{"compound": "VSCl", "space_group": "P21/m", "method": "r²SCAN+rVV10 fit to orders, Monte Carlo", "magnetic ordering temperature from energy mapping [K]": 319}
{"compound": "orthorhombic MnNBr", "space_group": "Pmmn", "method": "r²SCAN+rVV10 fit to orders, Monte Carlo", "magnetic ordering temperature from energy mapping [K]": 200}